Task: estimate the r²SCAN on HSE06 geometries result for the F-N pair (FO–NO) in hafnon (hafnium silicate) (charge +1, spin 1/2, about Cs symmetry, nucleus: O with 1 Si at 1.63 Å and 2 Hf at 2.11 to 2.29 Å, 2.76 Å from the atom with the most spin, mean of 2 alike) (remark: in a test radical the isotropic part was over 25% off the all-electron value).
Answer: isotropic ¹⁷O hyperfine coupling a -11.7 MHz and axial ¹⁷O hyperfine coupling b (A∥ = a + 2b) -5.12 MHz

Q: What does r²SCAN on HSE06 geometries give for the Be-Sn pair (BeC–SnC) in cubic diamond (carbon) (charge +1, spin 1/2, about Cs symmetry, nucleus: Sn with 6 C at 1.97 to 2.28 Å and 1 Be at 2.08 Å, part of the defect, 2.0 Å from the atom with the most spin)?
A: The net spin on the atom (in its Voronoi cell) is 0.018 electrons.

Task: estimate the HSE06 on r²SCAN geometries result for an O atom (bonded to 2 In, 1 Ga and 1 Zn; 3.13 Å from the defect) at an O vacancy with one H 2.1 Å away (charge -1; as H on metal; the missing O was bonded to 3 In and 1 Zn; the metals nearest to the vacant site are Zn at 1.7 Å, In at 1.7 Å, In at 2.1 Å, In at 2.6 Å and Zn at 3.6 Å) in amorphous In-Ga-Zn oxide (In:Ga:Zn = 2:1:2) (remark: such values missed their lab check; a learned potential made the glass; it may ionize in a larger cell; metals trap two of the electrons, and in HSE06 such forms are almost never as stable as charge +1).
Answer: quadrupole coupling C_Q of ¹⁷O -3.58 MHz

Q: What does PBEsol on rescaled r²SCAN geometries give for S at a vacancy trap site in hexagonal ruthenium (P6_3/mmc) (vacancies in equilibrium, under 1 bar of S2, if no compound forms) (remark: not checked against measurements)?
A: The log10 of the solubility in S atoms per host atom (100 °C) is -15.3, the log10 of the solubility in S atoms per host atom (400 °C) is -10.0 and the log10 of the solubility in S atoms per host atom (800 °C) is -7.5.

Q: What does RPBE//rev-vdW-DF2 give for the reaction Ir(CH2CHCH2)3(g) → Ir(s) + CH2CCH2(g) + 3 C2H2(g) + 5/2 H2(g) (remark: this method missed its lab check, putting depositions too far uphill)?
A: The electronic reaction energy is 6.70 eV, the reaction free energy with each gas at 1 bar (200 °C) is 1.90 eV, the reaction free energy with each gas at 1 bar (300 °C) is 1.07 eV and the reaction free energy with each gas at 1 bar (400 °C) is 0.23 eV.

Q: What does a mean-field microkinetic model on RPBE//rev-vdW-DF2 (worse than guessing on published processes) give for Mo3Si thermal ALD with alternating MoO2Br2 and SiH2Cl2 pulses, MoO2Br2 first, on Si-terminated Mo3Si(110) (doses: 10 Pa for 2 s then 100 Pa for 10 s, with 5 s purges) (remark: this model missed its lab check; some by-products' volatility is assumed; saturation is unsure, as dense layers rebuild the surface; no growth of Mo3Si, with solid SiO2 favoured; that may be false, as this functional puts deposition too far uphill)?
A: The net Si growth per cycle (300 °C) is 0.0071 atoms/nm².

Task: estimate the HSE06 (partly with r²SCAN force constants) + T-matrix and Boltzmann transport result for interstitial Cl in zinc-blende GaAs (F-43m) (charge +1, no free-carrier scattering, 1e20 defects/cm³) (remark: the same calculation in r2SCAN missed its lab check on dopants that give free carriers; the defect's scattering is probably a little low; from a small supercell, whose images affect the defect strongly; rough, as an atom is too loosely held to be harmonic).
Answer: lattice thermal conductivity at 300 K (with only the defect's force-constant change, as if it had no mass) 27.1 W/(m K)

Task: estimate the r²SCAN result for Al2O3/GaN(0001) with C_Ga near the interface (3.3 Å into the GaN from interface 1, the Ga face, (0001), of GaN against Al2O3) (remark: one site in one model; one charge is only metastable; includes a wider rearrangement of the stack; involves a charge at which the stack's own anions bond to each other; an unsure charge correction; the same calculation in HSE06 missed its lab check).
Answer: transition level above valence band of GaN (+5/+4) -0.75 eV

Q: What does TASK on r²SCAN geometries give for Na-doped ZnSe (F-43m, 3.4×10²⁰ cm⁻³, 1.56% of Zn sites substituted) (periodic array of neutral dopants, at the undoped r2SCAN lattice, no spin-orbit coupling) (remark: not checked against measurements)?
A: The shift on doping of the lowest level into which the valence band edge splits is -0.277 eV, the spectral weight of the lowest level into which the valence band edge splits is 8 %, the shift on doping of the second-lowest level into which the valence band edge splits is 0.051 eV and the spectral weight of the second-lowest level into which the valence band edge splits is 90 %.

Task: estimate the r²SCAN result for the N-Sr pair (NO–SrHf) in ordered Hf0.5Zr0.5O2 (Pc) (polar orthorhombic phase, Hf and Zr in alternate (001) planes, charge -1, on the O site with 2 Hf at 2.12 to 2.24 Å and 2 Zr at 2.15 to 2.26 Å).
Answer: Bader charge of Zr (one atom 5.0 Å from the defect's centre) 2.66 e

Q: What does HSE06 give for a Si vacancy near the interface of Si2N2O on Si(001) (5.2 Å into the Si from interface 1, at a site bonded to 4 Si, Fermi level at the VBM of Si, against Si) (remark: one site in one model; not checked against measurements)?
A: The formation energy (charge +2) is 3.61 eV and the formation energy (charge 0) is 3.23 eV.

Q: What does HSE06+D3(BJ) give for a regular O atom near the interface of amorphous Al2O3 on SnO(001) (3.8 Å into the amorphous Al2O3 from interface 2, total charge +1, reaction: O-H → H on another O, sought towards the channel's middle) (remark: one path at one site in one model; an end point may not be fully relaxed; the path dips below its end; not checked against measurements)?
A: The reverse barrier is 1.13 eV and the reaction energy (final less initial state) is -0.20 eV.